formula & symmetry & system & theory & remark & result \\
\hline
NaPbIrH6 & F-43m & (110) surface, 5.2 Å film & HISS & - & electron affinity 2.41 eV \\
monoclinic ZrTaO$_{4}$(0 0 1) surface & P2$_{1}$/c & 7.9 Å film & DFT-PBEsol & - & electron work function 3.42 eV \\
Fe$_{2}$Pt$_{2}$Ni$_{5}$ & - & (100) film, about 12 Å thick (on the ordered crystal's own axes) & DFT (LDA) & - & density of states within about 0.2 eV of the Fermi energy 1.188 states/eV per atom; spin polarization around the Fermi energy -68.74 %; highest spin magnetic moment among all atomic sites 2.694 μ_B \\
cubic Ni$_{3}$Ag$_{5}$Au$_{4}$In$_{4}$ & P$\bar{4}$3m & - & DFT-r2SCAN & - & reflectivity R(λ = 589 nm) 58.66 %; n at 589 nm 2.323; extinction coefficient at 589 nm 3.381 \\
tetragonal HfPt$_{7}$(1 0 0) surface & I4/mmm & 3.9 Å film & r2SCAN+SOC & - & calculated energy band gap 0.00 eV \\
ordered GaSe$_{0.5}$S$_{0.5}$ & - & sheet & vdW-DF-cx & - & electron effective mass m* 0.20 m0 \\
monoclinic Ni$_{5}$PdC$_{2}$ & C2 & - & DFT-PBEsol & - & average volume per atom 10.1 A^3/atom \\
rhombohedral ordered ZnS$_{0.125}$Te$_{0.875}$ & R3m & - & DFT-PBEsol & - & calculated largest energy gap near the Fermi level 0.585 eV; calculated energy gap between occupied and unoccupied states 0.585 eV \\
TlKS & Pnma & - & SCAN & - & calculated energy band gap 1.49 eV \\
trigonal La$_{3}$ZnIn$_{2}$(11$\bar{2}$0) surface & P$\bar{3}$m1 & 8.1 Å film & HISS & - & density of states within about 0.2 eV of the Fermi energy 0.776 states/eV per atom \\
CsTl2NbTe4 & I-42m & - & DFT-PBEsol & - & bulk modulus B$_{0}$ 16 GPa \\
trigonal AlSnO$_{3}$ & P$\bar{3}$1m & zinc-for-aluminum substitution (ZnAl), 1 in 6 & DFT-HSE06 & doubtful: it includes the strain energy of another functional's geometry & substitution energy E$_{sub}$ 7.29 eV \\
orthorhombic molybdenum boron carbide (Mo$_{2}$BC) & Cmcm & silicon-for-carbon substitution (SiC), 1 in 8 & DFT-r2SCAN & - & density of states within about 0.4 eV of the Fermi energy 0.374 states/eV per atom \\
tetragonal BaAuSn$_{3}$ & I4mm & indium-for-gold substitution (InAu), 1 in 5 & DFT-HSE06 & - & density of states within about 0.4 eV of the Fermi energy 0.284 states/eV per atom \\
tetragonal Ca$_{2}$Rh$_{4}$AlSi$_{3}$ & P$\bar{4}$m2 & neutral aluminum monovacancy (VAl), 40-atom cell & DFT-r2SCAN & - & avg. 1NN radial relaxation around the defect (+ outward, − inward) -0.305 Å; maximum atomic displacement in the host lattice 0.307 Å \\
tetragonal VNi$_{2}$Si$_{3}$ & P$\bar{4}$m2 & neutral silicon on the vanadium site (Si$_{V}$), 24-atom cell, from the pure elements & OFR2 & doubtful: it includes the strain energy of another functional's geometry & defect formation energy 0.08 eV \\
monoclinic Y$_{5}$AgSe$_{2}$S$_{2}$ & C2/m & - & v2-sregTM & - & density of states within about 0.4 eV of the Fermi energy 0.497 states/eV per atom \\
monoclinic Sc$_{8}$RuCu$_{2}$(1 1 0) surface & C2/m & 13.4 Å film & DFT-r2SCAN & - & average nearest-neighbor distance ⟨d$_{NN}$⟩ 2.593 Å; z$_{max}$ − z$_{min}$ of the slab's atomic positions 12.97 Å; minimum distance between any two atoms 2.404 Å \\
tetragonal TaRu$_{5}$Si$_{4}$ & P4/mmm & - & PET-OMAD-S (machine-learned potential) & without LO-TO splitting & highest phonon wavenumber at q = 0 (without LO–TO splitting) 443 cm⁻¹ \\
Pt4Cu3 & I4/mmm & (100) surface, 5.4 Å film & HISS & - & calculated energy band gap 0.00 eV \\
monoclinic ordered HfS$_{1.5}$Se$_{0.5}$ & P2$_{1}$/m & sheet, 1 layer & MGGAC & doubtful & ionization energy 6.79 eV \\
orthorhombic TiNb$_{3}$Co$_{4}$Cu$_{2}$ & Amm2 & - & DFT-r2SCAN & - & average volume per atom 13.6 A^3/atom \\
trigonal Cd$_{6}$S$_{2}$Se$_{3}$Te & P3m1 & magnesium-for-cadmium substitution (MgCd) (site 3 of 6), 1 in 24 & PBE0-1/3 & - & calculated largest energy gap near the Fermi level 1.860 eV; calculated energy gap between occupied and unoccupied states 1.860 eV; cell spin magnetic moment 0.000 μ_B; highest spin magnetic moment among all atomic sites 0.000 μ_B \\
tetragonal ScCr$_{2}$Pd$_{9}$ & P4/mmm & neutral palladium monovacancy (VPd) (site 1 of 4), 48-atom cell, from the pure elements & DFT-r2SCAN & not the ground state & defect formation energy 1.59 eV \\
Cd3Hg2S3Se2 & C2 & In substituting for Hg, 1 in 6 & DFT (LDA) & doubtful: it includes the strain energy of another functional's geometry & substitution energy E$_{sub}$ -0.32 eV \\
Sr3Si5 & P31m & neutral H interstitial, 24-atom cell & MGGAC & - & density of states within about 0.4 eV of the Fermi energy 0.251 states/eV per atom \\
cubic BNbO$_{4}$(1 1 0) surface & F$\bar{4}$3m & 8.1 Å film & DFT-r2SCAN & - & calculated energy band gap 0.96 eV \\
Ti$_{2}$W$_{3}$ & - & (0001) film, about 9 Å thick ({111} on the underlying cubic axes) & v2-sregTM & - & calculated energy band gap 0.00 eV \\
monoclinic Mg$_{3}$Zn$_{5}$Se$_{4}$Te$_{4}$ & Pm & neutral tellurium monovacancy (VTe) (site 2 of 4), 32-atom cell, from the pure elements & SG4 & doubtful: it includes the strain energy of another functional's geometry & defect formation energy 3.10 eV \\
rhombohedral Ti$_{2}$Si$_{5}$C$_{7}$ & R3m & nitrogen-for-carbon substitution (NC) (site 6 of 7), 14.3% N & DFT-HSE06 & doubtful: the run may have ended in a false, metastable or unconverged electronic or spin state & calculated largest energy gap near the Fermi level 0.754 eV; cell spin magnetic moment 0.125 μ_B; highest spin magnetic moment among all atomic sites 0.126 μ_B \\
HfCu2Al & P63/mmc & (10-10) surface, 7.2 Å film & BEEF-vdW & doubtful: it includes the strain energy of another functional's geometry & E$_{surf}$ 2.19 J/m2 \\
orthorhombic TaTi$_{4}$WRu$_{6}$ & Imm2 & - & PET-OMat-S (machine-learned potential) & - & ΔH$_{f}$ -0.50 eV per atom \\